DFT results

When LaAlF6 (R-3m) is calculated with r2SCAN, the G-modulus is 47 GPa and the Young's modulus E is 124 GPa.
When the (0001) surface of ErWB4 (P6/mmm) is calculated with r2SCAN, the vacuum work function is 3.54 eV.
When InAlSb2 (Pna21) is calculated with r2SCAN+rVV10, the K_0 is 51 GPa.
We ran r2SCAN on CaAl2Ge2 (P-3m1) and found that its density is 3.69 g/cm3, its energy above the lowest-energy combination of other phases is -118 meV atom⁻¹, its E_coh per atom is 3.89 eV per atom and its density of states at the Fermi level is 0.05 per eV per atom.
When Fe₂CoRh (No. 123) is calculated with r2SCAN, the K_0 is 207 GPa.
When BaRe₂C₂ (No. 139) is calculated with r2SCAN, the density is 9.91 g/cm3, the E_coh per atom is 6.23 eV per atom and the density of states at the Fermi level is 0.817 per eV per atom.
When Bi₃Mn₄InO₁₄ (No. 155) is calculated with r2SCAN+U, the net magnetization is 0.00 μB per atom.
When RuOs₃Si₄ (No. 229) is calculated with r2SCAN, the electron-phonon resistivity at 300 K is 4.6 uOhm cm.
When Ti₂N (No. 227) is calculated with r2SCAN, the calculated E_gap is 0.00 eV.
We ran HSE06 on Ca2CrHf4V2Si3O24 (C2) and found that its calculated E_gap is 2.91 eV.
When K₃Co₄As₄ (No. 217) is calculated with r2SCAN, the net magnetization is 0.00 μB per atom.
We ran r2SCAN+rVV10 on ZnSiAs₂ (No. 115) (temperature: 300) and found that its phonon thermal conductivity κ_ph in the direction where it is highest, from the Boltzmann equation with r2SCAN at 300 K is 32.82 W/mK, its average LTC at 300 K excluding isotope scattering, from r2SCAN Boltzmann transport calculations is 31.36 W/mK, its 4ph scattering rate Γ_4ph normalised by the total rate for heat-carrying modes at 300 K (BTE with r2SCAN force constants) is 10.6 %, its mean free path above which phonons carry half of the heat at 300 K (Boltzmann transport, r²SCAN) is 179.8 nm, its r2SCAN phonon thermal conductivity in the a direction at 300 K from Boltzmann transport theory is 32.82 W/mK and its b-axis lattice thermal conductivity at 300 K from the Boltzmann transport equation with r2SCAN is 32.82 W/mK. Experimentally, ZnSiAs2 (I-42d) has a thermal conductivity of 14 W/(m K) (298 K).
We ran LAK on LiY₃Se₄ (No. 139) and found that its net magnetization is 0.00 μB per atom.
When BaCd4S5 (P-4m2) (wavelength: 355, thickness: 2000, diameter: 80, bias: 5, gap: HSE06, bands: semilocal) is calculated with a photodiode's simulation (drift-diffusion, with HSE06's gap and AMSET on r2SCAN's bands), the PD bandwidth is 5.32 GHz, the photodiode quantum efficiency (QE) at 355 nm is 100 %, the bandwidth-efficiency product (BEP) is 5.32 GHz and the saturation photocurrent density is 417.5 A/cm².
When ScGaS₃ (No. 9) is calculated with r2SCAN, the volume per atom is 23.6 Å³/atom.
We ran AMSET without the carriers' screening of phonons (r2SCAN's bands fitted to HSE06's, with spin-orbit coupling) on ZrRuTe (No. 216) (temperature: 900, bands: hse06, carriers: holes, doping: 19) and found that its μ_h (AMSET, 900 K) is 14 cm² V⁻¹ s⁻¹, its hole drift mobility along the second-best axis at T = 900 K from AMSET is 14 cm² V⁻¹ s⁻¹, its relative contribution of polar optical phonons to hole scattering in the pure crystal at 900 K is 93 %, its hole POP scattering rate at 900 K (undoped crystal) is 136.5 per ps, its hole mobility at p = 10¹⁹ cm⁻³ and 900 K (AMSET) is 14 cm² V⁻¹ s⁻¹ and its electrical conductivity σ computed with AMSET for 10¹⁹ cm⁻³ hole doping at 900 K is 22 S/cm.
We ran r2SCAN on Cu9Al3Ge (P-43m) and found that its formation energy from the elements is -0.14 eV per atom.
When W₂IrB₂ (No. 71) is calculated with r2SCAN+rVV10, the density is 17.19 g/cm3, the energy above the lowest-energy combination of other phases is 58 meV atom⁻¹, the E_coh per atom is 7.73 eV per atom and the density of states at the Fermi level is 0.36 per eV per atom.
When V₂O₅ (No. 85) (temperature: 900, bands: hse06, carriers: electrons, doping: 19) is calculated with AMSET without the carriers' screening of phonons (r2SCAN's bands fitted to HSE06's, with spin-orbit coupling), the n-type Seebeck coefficient S (10¹⁹ cm⁻³, 900 K, AMSET) is -492 μV/K, the AMSET power factor at 900 K and optimal electron doping is 5.7 μW/(cm K²), the n-type PF_max at 900 K (AMSET, best axis) is 8.5 μW/(cm K²), the AMSET peak σS² along the most favourable axis divided by σS² along the least favourable axis at equal n-type doping and 900 K is 269.1 and the zT_max (n-type, 900 K, assumed κ_lat) is 0.41.
We ran anisotropic Eliashberg theory in PBEsol on SnSbSe₃ (No. 160) and found that its superconducting critical temperature T_c (anisotropic Migdal–Eliashberg) is 6.3 K.
When Th₃GeO₈ (No. 125) is calculated with HSE06, the calculated E_gap is 6.07 eV.
When ZnBe4Se5 (R3m) (temperature: 300) is calculated with Boltzmann equation in r2SCAN+rVV10, the isotropically averaged lattice contribution to the thermal conductivity at 300 K (vdW-corrected r2SCAN) is 30.9 W/mK, the κ_lat along the lowest-conductivity axis (T = 300 K, BTE, r²SCAN) is 16.69 W/mK, the κ_ph anisotropy ratio (max/min, 300 K, r2SCAN-BTE) is 2.28, the ⟨Γ/ω⟩ (phonon BTE, r2SCAN, 300 K) is 0.41 % and the fraction of the phonon thermal conductivity carried by interband tunneling at 300 K (r2SCAN BTE) is 0.43 %.
When RbPtIr₂O₆ (No. 65) is calculated with r2SCAN, the formation energy from the elements is -0.94 eV per atom.
When MgMnTeO₆ (No. 102) (temperature: 300) is calculated with HSE06, the relative weight of the four-phonon channel in the scattering of phonons that carry heat, from HSE06-based Boltzmann transport at 300 K is 2.5 % and the phonon mean-free-path at a normalised accumulated thermal conductivity of 0.5 at 300 K (Peierls–Boltzmann equation, HSE06) is 100.3 nm.